Calculated properties

formula; system; method; remark; result
perovskite SrTiO3 with 3 Ba for Sr in 4 formula units; lowest arrangement found, (111) film at -2% biaxial strain, space group Pm; PBEsol; "not checked against measurements; for one orientation of the dopants"; "lowest optical phonon frequency ω(Γ) for the 20-atom cell with no LO-TO correction 99 cm-1; highest long-wavelength optical phonon frequency (20-atom cell, no longitudinal-transverse splitting) 805 cm-1"
anatase TiO2 with 1 Ti replaced by Si in a supercell of 8 formula units; (001) film at +2% biaxial strain, space group P-42m; PBEsol; not checked against measurements; "lowest optical phonon frequency ω(Γ) for the 24-atom cell with no LO-TO correction 40 cm-1; highest long-wavelength optical phonon frequency (24-atom cell, no longitudinal-transverse splitting) 790 cm-1"
anatase-type TiO2 doped with 1 Ti-site Y and 1 O-site F per 8 formula units; lowest arrangement found, stress-free, space group P1; PBEsol; "not checked against measurements; functionals give different space groups"; "lowest optical phonon frequency ω(Γ) for the 24-atom cell with no LO-TO correction 28 cm-1; highest long-wavelength optical phonon frequency (24-atom cell, no longitudinal-transverse splitting) 811 cm-1"
perovskite compound CaHfO3; (001) film at -3% biaxial strain, space group P21/m; PBEsol; not checked against measurements; "lowest optical phonon frequency ω(Γ) for the 20-atom cell with no LO-TO correction 75 cm-1; highest long-wavelength optical phonon frequency (20-atom cell, no longitudinal-transverse splitting) 830 cm-1"
perovskite SrTiO3 with 1 La for Sr and 1 Al for Ti in 4 formula units; lowest arrangement found, (001) film at +3% biaxial strain, space group P1; PBEsol; "not checked against measurements; for one orientation of the dopants"; "lowest optical phonon frequency ω(Γ) for the 20-atom cell with no LO-TO correction 44 cm-1; highest long-wavelength optical phonon frequency (20-atom cell, no longitudinal-transverse splitting) 798 cm-1"
anatase TiO2 supercell of 8 formula units with 1 Ti replaced by Ba and 1 O vacancy; lowest arrangement found, stress-free, space group P1; PBEsol; "not checked against measurements; the anatase cell is probably only metastable; the anatase cell is partly reconstructed; functionals give different space groups"; "lowest optical phonon frequency ω(Γ) for the 23-atom cell with no LO-TO correction 45 cm-1; highest long-wavelength optical phonon frequency (23-atom cell, no longitudinal-transverse splitting) 911 cm-1"
rutile TiO2 with 2 Mg for Ti and 2 O vacancies in 8 formula units; lowest arrangement found, stress-free, space group P1; PBEsol; "not checked against measurements; the rutile cell is probably only metastable"; "lowest optical phonon frequency ω(Γ) for the 22-atom cell with no LO-TO correction 86 cm-1; highest long-wavelength optical phonon frequency (22-atom cell, no longitudinal-transverse splitting) 868 cm-1"
perovskite CaTiO3 with 2 interstitial H and 1 Ca vacancy in 8 formula units; lowest arrangement found, stress-free, space group P1; PBEsol; not checked against measurements; "lowest optical phonon frequency ω(Γ) for the 41-atom cell with no LO-TO correction 85 cm-1; highest long-wavelength optical phonon frequency (41-atom cell, no longitudinal-transverse splitting) 3568 cm-1"